Computed values

r2SCAN meta-GGA gives hexagonal Zr<sub>5</sub>Si<sub>3</sub>P (P6<sub>3</sub>/mcm) a minimum zirconium–phosphorus bond distance d<sub>min</sub> of 2.57 Å, a minimum zirconium–silicon bond distance d<sub>min</sub> of 2.77 Å and a distance between nearest zirconium atoms of 2.86 Å.
r2SCAN meta-GGA gives monoclinic monocalcium aluminate (CaAl<sub>2</sub>O<sub>4</sub>) (P2<sub>1</sub>) a minimum aluminum–oxygen bond distance d<sub>min</sub> of 1.74 Å and a minimum calcium–oxygen bond distance d<sub>min</sub> of 2.31 Å.
r2SCAN meta-GGA gives tetragonal CuPdSrSb<sub>2</sub> (P4/nmm) a minimum copper–antimony bond distance d<sub>min</sub> of 2.57 Å, a minimum palladium–antimony bond distance d<sub>min</sub> of 2.70 Å and a minimum strontium–palladium bond distance d<sub>min</sub> of 3.44 Å.
r2SCAN+rVV10 gives trigonal YTbGeBr<sub>2</sub> (P3m1) a minimum terbium–germanium bond distance d<sub>min</sub> of 2.86 Å, a minimum yttrium–germanium bond distance d<sub>min</sub> of 2.86 Å, a minimum yttrium–bromine bond distance d<sub>min</sub> of 2.95 Å and a minimum terbium–bromine bond distance d<sub>min</sub> of 2.96 Å.
r2SCAN meta-GGA predicts that cubic Cu<sub>4</sub>PtTi (F-43m) has a distance between nearest copper atoms of 2.37 Å, a minimum platinum–copper bond distance d<sub>min</sub> of 2.79 Å and a minimum titanium–copper bond distance d<sub>min</sub> of 2.79 Å.
r2SCAN meta-GGA gives Ti4CrAu3 (P4/mmm) a minimum titanium–chromium bond distance d<sub>min</sub> of 2.61 Å and a minimum titanium–gold bond distance d<sub>min</sub> of 2.79 Å.
r2SCAN meta-GGA gives triclinic Al<sub>4</sub>Ga<sub>7</sub>Zn (P-1) a minimum zinc–gallium bond distance d<sub>min</sub> of 2.81 Å, a minimum gallium–aluminum bond distance d<sub>min</sub> of 2.82 Å and a distance between nearest gallium atoms of 2.82 Å.
r2SCAN meta-GGA gives cubic IrAgBa<sub>2</sub>O<sub>6</sub> (Fm-3m) a minimum iridium–oxygen bond distance d<sub>min</sub> of 1.93 Å, a minimum silver–oxygen bond distance d<sub>min</sub> of 2.23 Å and a minimum barium–oxygen bond distance d<sub>min</sub> of 2.95 Å.
r2SCAN+U gives trigonal Pu<sub>2</sub>AgTl<sub>3</sub>O<sub>9</sub> (P-3m1) a minimum plutonium–oxygen bond distance d<sub>min</sub> of 1.94 Å, a minimum silver–oxygen bond distance d<sub>min</sub> of 2.39 Å and a minimum thallium–oxygen bond distance d<sub>min</sub> of 2.98 Å.
r2SCAN+rVV10 predicts that rhombohedral TiU<sub>3</sub>K<sub>4</sub>S<sub>8</sub> (R-3m) has a minimum titanium–sulfur bond distance d<sub>min</sub> of 2.66 Å, a minimum uranium–sulfur bond distance d<sub>min</sub> of 2.77 Å and a minimum potassium–sulfur bond distance d<sub>min</sub> of 3.13 Å.
r2SCAN meta-GGA predicts that cubic GaAuV<sub>6</sub> (Pm-3) has a distance between nearest vanadium atoms of 2.40 Å, a minimum vanadium–gallium bond distance d<sub>min</sub> of 2.70 Å and a minimum vanadium–gold bond distance d<sub>min</sub> of 2.71 Å.
r2SCAN meta-GGA gives rhombohedral CuPd<sub>8</sub>Ca<sub>3</sub> (R3m) a distance between nearest palladium atoms of 2.64 Å, a minimum palladium–copper bond distance d<sub>min</sub> of 2.73 Å and a minimum calcium–palladium bond distance d<sub>min</sub> of 2.99 Å.